Calculated properties

According to TASK on r2SCAN geometries, 4H-SiC (P63mc) with As on 1.56% of the C sites (7.6×10²⁰ cm⁻³) (periodic array of neutral dopants, site beside 4 Si (hexagonal), at the undoped r2SCAN lattice, site symmetry 3m, no spin-orbit coupling) (remark: not checked against measurements; another form is close in energy, and other methods may prefer it) has a dopant scattering potential for electrons (rms matrix element times cell volume, between states 1.18 Å⁻¹ apart and 0.00 eV from the band edge) of 130 eV Å³. At the PBEsol on HSE06 geometries level, a gallium antisite on the arsenic site in cubic gallium monoarsenide (spin-1/2 defect with charge -1 in a roughly C_3v configuration) shows a net spin on all the As atoms of 0.46 electrons and a net spin on all the Ga atoms of 0.54 electrons. According to binary-encounter-Bethe (BEB) theory on Hartree-Fock orbitals with an ωB97M-V threshold, gaseous GeMeCl (name: chloro(methyl)germanium) (remark: not checked against measurements) has an electron-impact ionization rate coefficient (Maxwellian electrons, kT = 2 eV) of 3.6e-16 m³/s, an electron-impact ionization rate coefficient (Maxwellian electrons, kT = 3 eV) of 2.7e-15 m³/s, an electron-impact ionization rate coefficient (Maxwellian electrons, kT = 5 eV) of 1.6e-14 m³/s and an electron-impact ionization rate coefficient (Maxwellian electrons, kT = 10 eV) of 7.6e-14 m³/s. At the ωB97M-V//r2SCAN+rVV10 level, EtSH adsorbed on hydroxylated monoclinic HfO2(-111), with 2.3 terminal OH and 2.3 bridging OH per nm² (coverage 0.76 per nm², intact) (remark: not checked against measurements) shows an adsorption energy (negative if bound) of -1.10 eV. According to LAK on r2SCAN geometries, an O atom (bonded to 1 In, 1 Ga and 2 Zn; to 1 In, 1 Ga and 1 Zn without the defect; 3.00 Å from the defect) at an O vacancy holding one H (charge -1; as H on metal; the missing O was bonded to 2 In, 1 Ga and 1 Zn; nearest metals In at 2.0 Å, Zn at 2.0 Å, Ga at 2.5 Å, In at 2.6 Å and Zn at 3.1 Å) in amorphous indium gallium zinc oxide with an atomic ratio of In:Ga:Zn = 1:3:6 (remark: such values missed their lab check; a learned potential made the glass; the structure isn't a minimum in HSE06; metals trap two of the electrons, and in HSE06 such forms are almost never as stable as charge +1; includes a lasting rearrangement of the glass) has a quadrupole coupling C_Q of ¹⁷O of 2.59 MHz. According to LAK on r2SCAN geometries, an H atom (neighbours Ga at 1.54 Å (which has 3 O); nearest O at 2.48 and 2.50 Å) at interstitial H (charge -1; as H on metal; nearest metals Ga at 1.5 Å, Ga at 2.7 Å, In at 2.8 Å, Ga at 3.0 Å and Ga at 3.0 Å) in amorphous indium gallium zinc oxide with an atomic ratio of In:Ga:Zn = 1:2:1 (remark: such values missed their lab check, which had only other elements; a learned potential made the glass; usually not the lowest form at this charge; includes a lasting rearrangement of the glass) has a quadrupole coupling C_Q of ²H of 0.084 MHz and a field-gradient asymmetry η of 0.08. According to r2SCAN+rVV10, orthorhombic antipolar ZrO2 (space group No. 61, Pbca) containing germanium on 6.25% of its cation sites (in-plane lattice fixed to the polar phase's (001) plane at -2% biaxial strain, most stable orientation of this phase, one Zr30Ge2O64 special quasirandom structure) has an effective coordination number of Ge of 5.8, a mean bond length of Ge of 1.939 Å, an effective coordination number of Zr of 6.8, a mean bond length of Zr of 2.136 Å, an effective coordination number of O of 3.3 and a mean bond length of O of 2.117 Å. According to HSE06 hybrid DFT, substitutional oxygen on the nitrogen site in wurtzite indium mononitride (space group P63mc) (in the q = +1 charge state) has an on-site force constant of O (softest direction) of 8.4 eV/Å², an on-site force constant of O (intermediate direction) of 8.7 eV/Å² and an on-site force constant of O (stiffest direction) of 8.7 eV/Å². At the harmonic transition-state theory on optB88-vdW//rev-vdW-DF2 level, loss of one Br atom from adsorbed SiHBr2 to the surface, forming SiHBr* and Br*, on Si-terminated WSi2(112) in the tetragonal phase (remark: the same calculation in rev-vdW-DF2 missed its lab check on barriers; no saddle, as the path falls straight to the products) shows a log10 of the forward rate constant in s⁻¹ (200 °C) of 11.9, a log10 of the forward rate constant in s⁻¹ (300 °C) of 12.0 and a log10 of the forward rate constant in s⁻¹ (400 °C) of 12.1. According to r2SCAN meta-GGA, an O atom (bonded to 1 In, 1 Ga and 1 Zn; to 1 In, 1 Ga and 2 Zn without the defect; 3.20 Å from the defect) at interstitial H (charge -1; as a hydroxyl; nearest metals Ga at 2.5 Å, Ga at 2.5 Å, Zn at 2.6 Å, Zn at 3.0 Å and In at 3.3 Å) in amorphous InGaZnO4 (remark: not checked against measurements; a learned potential made the glass; it may ionize in a larger cell; metals trap two of the electrons, and in HSE06 such forms are almost never as stable as charge +1; includes a lasting rearrangement of the glass; without the cell's charged background, about 0.2 eV higher per unit of positive charge; with the core hole its sign may differ) has an initial-state O 1s binding-energy shift (relative to its element's mean in the defect-free film) of -0.48 eV and an initial-state O 1s binding-energy shift (relative to the same atom without the defect) of -1.61 eV. At the r2SCAN-D4/SMD//B3LYP-D4 with no outer waters and a literature proton hydration energy level, the aqueous equilibrium [CrO2(O2)(OH)]⁻ ⇌ [CrO3(O2)]²⁻ + H⁺ (ligand, in any protonation state: peroxide) (remark: the same calculation in ωB97M-V/SMD missed its lab check; the method's mean absolute error on like measurements is 4.0 log units) shows a pKa at 25 °C of 14.5. At the ωB97M-V//ωB97X-D3(BJ) level, the O-loss channel forming TaOF⁻ in DEA to gaseous TaO2F (remark: not checked against measurements) shows a thermochemical threshold energy at 0 K of 4.99 eV. At the r2SCAN+rVV10 level, one Na atom on free-standing monolayer 1H-WS2 with one S vacancy in the upper face (where it lands from below) (remark: this method missed its lab check) shows a height above the sheet's mid-plane of -3.59 Å. According to r2SCAN+rVV10, perovskite SrTiO3 with 1 La for Sr and 1 N for O in 8 formula units (lowest arrangement found, stress-free, space group P1) (remark: not checked against measurements) has a largest displacement of O from its ideal site of 0.25 Å and a largest displacement of N from its ideal site of 0.10 Å. At the r2SCAN+rVV10 level, wurtzite ZnO with Li on 4.17% of the cation sites and B on 4.17% of the cation sites (stress-free, one quasi-random Zn44Li2B2O48 cell) (remark: not checked against measurements) shows a static permittivity perpendicular to c (at fixed strain) of 8.99 and a static permittivity along c (at fixed strain) of 9.55. At the r2SCAN on r2SCAN+rVV10 geometries level, reacted SiH2I2 (split into SiH2 (on Ni and Si), I (on Ni) and I (on Si)) on NiSi(010) (clean surface, Pnma indexing, b = shortest axis) (adsorbed at an areal density of 0.89/nm²) (remark: the thin slab distorts; the surface is metastable, as it has a lower form; other products may be lower) shows a work function with the adsorbate of 4.82 eV. According to HSE06 hybrid DFT, an adatom of W on the Se face on free-standing monolayer WSSe (Janus 2H) (remark: the same atoms are lower as another defect; such values missed their lab check) has a transition level above valence band (+1/0) of 0.59 eV, a transition level below conduction band (+1/0) of 1.65 eV, a transition level relative to the vacuum level (+1/0) of -5.22 eV, a transition level above valence band (0/-1) of 2.47 eV, a transition level below conduction band (0/-1) of -0.23 eV and a transition level relative to the vacuum level (0/-1) of -3.35 eV. At the r2SCAN meta-GGA level, an O atom (bonded to 1 In, 1 Ga and 2 Zn; 3.41 Å from the defect) at an O vacancy (charge 0; the missing O was bonded to 3 In and 1 Ga; nearest metals In at 2.0 Å, In at 2.1 Å, In at 2.3 Å, Ga at 2.6 Å and In at 3.5 Å) in amorphous In-Ga-Zn oxide (In:Ga:Zn = 5:1:3) (remark: not checked against measurements; a learned potential made the glass; it may ionize in a larger cell; with the core hole its sign may differ) shows an initial-state O 1s binding-energy shift (relative to its element's mean in the defect-free film) of 0.27 eV and an initial-state O 1s binding-energy shift (relative to the same atom without the defect) of -0.11 eV. According to PBE0-D3(BJ), gaseous Sn(NiPr2)4 has a dipole moment of 0.59 D, a HOMO energy of -5.71 eV, a theoretical HOMO-LUMO gap of 5.45 eV, a zero-point energy of 2053.8 kJ/mol, a standard entropy at 298 K of 936 J/(mol K) and a harmonic wavenumber of the strongest infrared band of 3120 cm-1. According to transition-state theory with Eckart tunneling on ωB97M-V//ωB97X-D3(BJ), Ni(CH2CHCH2)2 + Si2H6 → Ni(CH2CHCH2)(SiH3) + SiH3CH2CHCH2 (silylation, gas phase) (remark: not checked against measurements; overstated, as the saddle lies below the reactants) has a log10 of the reaction probability per collision (100 °C, high-pressure limit) of -9.9, a log10 of the reaction probability per collision (200 °C, high-pressure limit) of -7.5, a log10 of the reaction probability per collision (300 °C, high-pressure limit) of -6.8 and a log10 of the reaction probability per collision (400 °C, high-pressure limit) of -6.6. At the HISS level, N on O's site with added F near the interface of amorphous SiO2 on amorphous InGaZnO4 (model 2) (1.5 Å into the amorphous InGaZnO4 from interface 1) (remark: one site in one model; an unsure charge correction; includes a wider rearrangement of the stack; not checked against measurements) shows a binding energy (positive if bound) relative to a free F atom (charge +3 before and after) of 3.50 eV. According to rev-vdW-DF2, AlClI2 adsorbed at the Al-terminated γ-TiAl(110) surface (remark: this method missed its lab check on binding energies) has a harmonic free energy of adsorption at 10 Pa (200 °C) of -0.86 eV, a harmonic free energy of adsorption at 10 Pa (300 °C) of -0.59 eV and a harmonic free energy of adsorption at 10 Pa (400 °C) of -0.32 eV. At the r2SCAN+rVV10 level, monoclinic P21/c ZrO2 with 6.25% of the cation sites substituted by Mo and 3.12% left vacant for charge compensation (cell and ions relaxed to zero stress, single Zr29Mo2O64 SQS cell) (remark: not checked against measurements) shows an energy relative to the polar Pca21 phase of -33.1 meV per formula unit. According to r2SCAN-D4//PBE0-D3(BJ), the gas-phase reaction PCl2(NH2) → PCl2 + NH2 (remark: not checked against measurements) has a bond dissociation enthalpy at 298 K of 316.7 kJ/mol.